formula  symmetry  method  remark  formation energy [eV per atom]
tetragonal NiPtCoFe<sub>5</sub>  P4/mmm, #123  PBE  doubtful: it includes the strain energy of another functional's geometry  -0.03
hexagonal ScMgKH<sub>6</sub>  P-6m2, #187  MACE-MPA-0 (machine-learned potential)  -  -0.20
orthorhombic Zn<sub>2</sub>Mg<sub>5</sub>Se<sub>7</sub>  Immm, #71  rSCAN  doubtful: it includes the strain energy of another functional's geometry  -1.18
orthorhombic Sn<sub>2</sub>Rb<sub>2</sub>Cl<sub>3</sub>I<sub>3</sub>  Pmmm, #47  PBE  -  -1.21
Ba3Sr3Mn2N6  P-6  PET-OMat-S (machine-learned potential)  -  -0.74
cubic Sn<sub>3</sub>CdTe<sub>4</sub>  P-43m, #215  SevenNet-l3i5 (machine-learned potential)  -  -0.14
monoclinic Be<sub>3</sub>CdF<sub>8</sub>  C2/m, #12  PBEsol  -  -2.71
Pt4B3  C2/c  PBE  doubtful: it includes the strain energy of another functional's geometry  -0.02